Computed values

Ta₄CuGa in P4/mcc, no. 124, Ti at the Ta position (Ti(Ta)), site fraction 1/16; SevenNet-0 (machine-learned potential); substitution energy -0.22 eV
Hf₃Rh₂In₃ in P6̄2m, no. 189, Ir at the Rh position (Ir(Rh)), site fraction 1/6; AM05 (remark: doubtful: it includes the strain energy of another functional's geometry); substitution energy -0.16 eV
Rh₄Cu₅ in I4/mmm, no. 139, Al at the Cu position (Al(Cu)) (next to 4 Cu and 8 Rh), site fraction 1/15; SevenNet-0 (machine-learned potential); substitution energy -2.56 eV
CaAl₂O₄ in P2₁/m, no. 11, Hg at the Al position (Hg(Al)) (site 2 of 2), site fraction 1/16; PBEsol (remark: doubtful: two programs disagree under PBEsol); substitution energy 10.38 eV
CaZn3Ga in I4mm, In substituting for Ga, 1 in 5; r2SCAN+SOC; substitution energy 0.33 eV
Y2ZnO4 in C2/m, Hf substituting for Y (site 2 of 2), 1 in 8; HSE06 (remark: doubtful: two programs disagree under PBEsol); substitution energy 1.00 eV
Co₄NiCu in R3, no. 146, Rh at the Co position (Rh(Co)) (next to 6 Co, 3 Cu and 3 Ni), site fraction 1/16; MACE-MPA-0 (machine-learned potential); substitution energy 0.08 eV
ZrAuZn₂ in F4̄3m, no. 216, Cd at the Zn position (Cd(Zn)) (next to 4 Au and 4 Zn), site fraction 1/16; HSE06 (remark: doubtful: it includes the strain energy of another functional's geometry); substitution energy 0.15 eV